First-principles data

HSE12s gives a two-dimensional (2D) nanosheet of GeSc2Se4 (remark: doubtful) an electron affinity of 4.86 eV.

DFT-PBEsol predicts that Fe2Nb in Fd-3m ((001)-layered antiferromagnetic order) has a density of 9.173 g/cm3 and a mean NN distance of 2.486 Å.

DFT (LDA) gives Au2PdZn5 in I4/mmm (at 12 gigapascals) a density of electronic states g(E) within roughly 0.2 eV on either side of the Fermi level of 0.204 states/eV per atom.

DFT (LDA) gives Au4GeLi4 in I4/mmm a formation energy of -0.39 eV/atom.

DFT-HSE06 predicts that Rb2Sn2SbBi in P3m1 has a volume of 40.1 Å³ per atom.

mBEEF gives Zr6CO2 in P-31m a density of electronic states g(E) within roughly 0.2 eV on either side of the Fermi level of 0.800 states/eV per atom.

DFT-PBEsol gives AlF6Ga2 in C2/m (remark: doubtful: the result may have an error that comes from the set-up or the analysis) a 589 nm reflectivity of 4.066 %, a 589 nm refractive index of 1.504 and an extinction coefficient κ (λ = 589 nm) of 0.031.

DFT-r2SCAN predicts that CoNi5S8 in F-43m (uniaxially strained by +2.4% along [110]) has a density of electronic states g(E) within roughly 0.4 eV on either side of the Fermi level of 0.553 states/eV per atom, an energy difference ΔE with respect to the unstrained lattice of 3.695 meV per atom and a stress along the uniaxial loading direction (positive for tension) of 3.470 GPa.